Simulation summary

monoclinic AsFCl2 (space group Cm)
functional: PBEsol+D3(BJ)
remark: doubtful
average electron effective mass: 1.01 m₀

Nb6AlSn (space group Pm-3)
functional: HSE06
density of electronic states g(E) within roughly 0.2 eV on either side of the Fermi level: 0.829 states/eV per atom

VTe (space group Cmcm)
functional: PBEsol
unit-cell edge length a: 4.191 Å
unit-cell edge length b: 7.188 Å
unit cell dimension c: 5.484 Å
volumetric mass density: 7.179 g cm⁻³
⟨d_NN⟩: 2.756 Å
distance from vanadium to the closest atom in its first coordination shell: 2.742 Å

Cd3MgZn2Se5Te (space group Cm), +2.25% shear strain between [100] and [010]
functional: mTASK
calculated E_g: 2.5 eV